First-principles data

Task: estimate the r2SCAN result for an O atom (bonded to 3 In; 2.70 Å from the defect) at an O vacancy (charge +2; the missing O was bonded to 2 In and 1 Ga; nearest metals In at 2.5 Å, Ga at 3.0 Å, In at 3.0 Å, Zn at 3.1 Å and In at 3.3 Å) in amorphous InGaZnO$_{4}$ with a low mass density of 5.53 g cm⁻³ (remark: such values missed their lab check; a learned potential made the glass).
Answer: quadrupole coupling C_Q of ¹⁷O 6.12 MHz and field-gradient asymmetry η 0.18